Simulation summary

SnSiO4 in R-3m
functional: PBE
lowest optical phonon at the zone centre (negative if imaginary): -240.5 cm⁻¹